Computed values

compound  symmetry  system  method  remark  result
Bi2O2Se (bismuth oxyselenide)  I4/mmm, #139  +4.5% [001] uniaxial strain, lateral dimensions fixed  MACE-MPA-0+D3(BJ) (machine-learned potential)  -  strain energy 14.86 meV/atom; longitudinal stress in uniaxial tension (+) or compression (−) 5.389 GPa
rocksalt scandium mononitride  -  -1.5% isotropic strain within the (001) plane  SCAN  -  strain energy 10.16 meV/atom; mean in-plane stress σ_∥ (positive = tensile) -8.873 GPa
PtAg  P-6m2, #187  under uniaxial strain of +0.75% in the [0001] direction  EAM (force field)  -  strain energy 0.574 meV/atom; longitudinal stress in uniaxial tension (+) or compression (−) 1.562 GPa
α-cadmium(II) sulfate  -  biaxially strained by +3% in the (001) plane, cell otherwise fixed  PET-OMAD-S (machine-learned potential)  -  strain energy 10.59 meV/atom; mean in-plane stress σ_∥ (positive = tensile) 4.240 GPa
CdF2 (cadmium(II) fluoride)  P4_2/mnm, #136  +2.4% isotropic strain within the (001) plane  DFT-PBE  -  strain energy 4.574 meV/atom; mean in-plane stress σ_∥ (positive = tensile) 1.894 GPa
Si5GeN8  Pm, #6  +3% isotropic strain within the (001) plane  MACE-MPA-0 (machine-learned potential)  -  strain energy 24.58 meV/atom; mean in-plane stress σ_∥ (positive = tensile) 11.51 GPa
Ba2FeNbO6 (BFN)  P4/mmm, #123  under uniaxial strain of +2% in the [100] direction  CHGNet 0.3.0 (machine-learned potential)  not the ground state  strain energy 3.136 meV/atom; longitudinal stress in uniaxial tension (+) or compression (−) 3.505 GPa
Ni3Al4  C2/m, #12  under uniaxial strain of +1% in the [010] direction  MEAM (force field)  doubtful: it relaxed to a cell whose proportions differ from the given one's by over 8%  strain energy 0.528 meV/atom; longitudinal stress in uniaxial tension (+) or compression (−) 1.216 GPa
Ba2ZrTiO6  P4/mmm, #123  under uniaxial strain of +1% in the [110] direction  DFT (LDA)  -  strain energy 1.011 meV/atom; longitudinal stress in uniaxial tension (+) or compression (−) 2.664 GPa
WSe2 (tungsten diselenide)  -  two-dimensional crystal, isotropic in-plane strain of +1%  DFT-PBEsol  -  strain energy 2.560 meV/atom; average in-plane stress σ_2D (+ tensile, − compressive) 1.458 N/m
Pt3Al  Pm-3m, #221  +1.6% isotropic strain within the (001) plane  DFT-r2SCAN  doubtful  strain energy 7.624 meV/atom
Ta4Nb3C7  R3m, #160  +2% isotropic strain within the (0001) plane  PET-OMat-S (machine-learned potential)  -  strain energy 13.70 meV/atom; mean in-plane stress σ_∥ (positive = tensile) 9.668 GPa
CsCl-type cobalt aluminide  -  +2% [111] uniaxial strain, lateral dimensions fixed  EAM (force field)  -  strain energy 4.265 meV/atom; longitudinal stress in uniaxial tension (+) or compression (−) 6.075 GPa
RuNiSnSi  Pmn2_1, #31  +2.4% isotropic strain within the (100) plane  DFT-PBE  doubtful  strain energy 6.753 meV/atom
TiNiGeSi  Pm, #6  under uniaxial strain of +1% in the [100] direction  PET-OMat-S (machine-learned potential)  -  strain energy 0.524 meV/atom; longitudinal stress in uniaxial tension (+) or compression (−) 1.224 GPa
HfTi2Nb3N6  C2/m, #12  under uniaxial strain of -1% in the [001] direction  SevenNet-0 (machine-learned potential)  -  strain energy 0.659 meV/atom; longitudinal stress in uniaxial tension (+) or compression (−) -1.871 GPa
GeSb  Fm-3m  +3% biaxial strain in the (001) plane, other dimensions held  PET-OMAD-S (machine-learned potential)  -  strain energy 21.75 meV/atom; mean in-plane stress σ_∥ (positive = tensile) 4.202 GPa
SnSiGe2  P-4m2, #115  -3% [100] uniaxial strain, lateral dimensions fixed  DFT (LDA)  -  strain energy 9.623 meV/atom; longitudinal stress in uniaxial tension (+) or compression (−) -4.187 GPa
Sc5In2N7  I4/mmm, #139  biaxially strained by +2% in the (110) plane, cell otherwise fixed  MACE-MPA-0 (machine-learned potential)  -  strain energy 11.99 meV/atom; mean in-plane stress σ_∥ (positive = tensile) 7.600 GPa
β-gallia  C2/m, #12  under uniaxial strain of +4.5% in the [100] direction  PET-OMat-S (machine-learned potential)  -  strain energy 9.309 meV/atom; longitudinal stress in uniaxial tension (+) or compression (−) 5.998 GPa
CuPt-ordered GaAlAs2  -  +1.2% isotropic strain within the (0001) plane  SevenNet-0 (machine-learned potential)  -  strain energy 2.606 meV/atom; mean in-plane stress σ_∥ (positive = tensile) 1.443 GPa
Zr2Fe3Ga  P63/mmc  +1.6% biaxial strain in the (10-10) plane  SevenNet-l3i5 (machine-learned potential)  -  strain energy 4.689 meV/atom; mean in-plane stress σ_∥ (positive = tensile) 3.075 GPa
CuPt-ordered Ga2PAs  -  -1.5% isotropic strain within the (11-20) plane  PET-OMat-S (machine-learned potential)  -  strain energy 4.503 meV/atom; mean in-plane stress σ_∥ (positive = tensile) -2.207 GPa
Sc6InN7  R-3m, #166  biaxially strained by +4.5% in the (0001) plane, cell otherwise fixed  DFT-PBEsol  doubtful  strain energy 67.73 meV/atom
In3GaP4  P-43m, #215  biaxially strained by -3% in the (001) plane, cell otherwise fixed  PET-OMat-S (machine-learned potential)  -  strain energy 20.89 meV/atom; mean in-plane stress σ_∥ (positive = tensile) -4.771 GPa
Cd5HgS6  Cm, #8  +1% isotropic strain within the (001) plane  DFT-PBEsol  -  strain energy 1.326 meV/atom; mean in-plane stress σ_∥ (positive = tensile) 0.989 GPa
Ti3VAl2C2  P3m1, #156  +1% isotropic strain within the (0001) plane  MACE-MPA-0 (machine-learned potential)  -  strain energy 2.688 meV/atom; mean in-plane stress σ_∥ (positive = tensile) 3.165 GPa
Ta2Nb2Si3Ge  Pm  +0.75% biaxial strain in the (001) plane  PET-OMat-S (machine-learned potential)  -  strain energy 0.725 meV/atom; mean in-plane stress σ_∥ (positive = tensile) 0.944 GPa
W3MoO12  P4, #75  under uniaxial strain of -2% in the [001] direction  DFT-PBE  -  strain energy 2.568 meV/atom; longitudinal stress in uniaxial tension (+) or compression (−) -2.923 GPa
TiWO5  Amm2  +2.4% biaxial strain in the (010) plane, other dimensions held  DFT-PBE  -  strain energy 21.25 meV/atom; mean in-plane stress σ_∥ (positive = tensile) 10.45 GPa
HfVS4  P-3m1  -2% biaxial strain in the (0001) plane  PBE+D3(BJ)  doubtful  strain energy 8.433 meV/atom
WS2 (tungsten disulphide)  P6_3/mmc, #194  -1.5% isotropic strain within the (0001) plane  PET-MAD-S 1.6+D3(BJ) (machine-learned potential)  -  strain energy 8.376 meV/atom; mean in-plane stress σ_∥ (positive = tensile) -5.042 GPa